First-principles data

| crystal | symmetry | case | theory | remark | result |
|---|---|---|---|---|---|
| W2VTe4Se2 | P3m1 | - | HSE06 | doubtful: it includes the strain energy of another functional's geometry | formation energy -0.36 eV per atom |
| ScIn4 | P21/m | with the lattice vectors of YIn4 | r²SCAN | - | density of states within about 0.2 eV of the Fermi level 0.463 states/eV per atom |
| Ba2CaRuSe6 | I4/m | (001) biaxial strain, ε∥ = +2.4%, ε⊥ = 0 | SOGGA | - | density of states within about 0.2 eV of the Fermi level 0.679 states/eV per atom; spin polarisation near the Fermi level -37.78 %; largest spin moment on one atom 0.740 μB |
| Mg2Pb2SbPAs2 | P1 | - | PET-OMAD-S (machine-learned potential) | - | volume 29.7 Å³ per atom |
| α-oxygen | C2/m | - | LDA | - | volume 15.1 Å³ per atom |
| InSnCu2 | P-3m1 | ordered P-3m1 structure with 75% unlike-atom pairs | r2SCAN+SOC | doubtful: it includes the strain energy of another functional's geometry | formation energy 0.00 eV per atom |
| C10H8BrNO2S | P-1 | - | mBEEF | - | mean electron effective mass 1.95 electron masses |
| RbCrS2 | C2/c | with the lattice vectors of RbCrSe2 | HSE06 | doubtful: it relaxed to a cell whose proportions differ from the given one's by over 8% | largest spin moment on one atom 2.906 μB |
| CsYbO2 | R-3m | - | MACE-MPA-0 (machine-learned potential) | doubtful: it relaxed to a cell whose proportions differ from the given one's by over 8%; without LO-TO splitting | highest zone-center phonon frequency 341 cm⁻¹ |
| Ni4Pt5Cu | P4/mmm | - | r²SCAN | - | lattice constant a 2.720 Å; lattice constant c 17.83 Å; density 16.03 g/cm³; mean distance to the nearest neighbour 2.615 Å |
| ScSn2TaO6 | P4/mmm | - | r²SCAN | - | mean electron effective mass 0.26 electron masses |
| Pb5CdSe3S3 | P4/mmm | - | rev-vdW-DF2 | - | formation energy -0.58 eV per atom |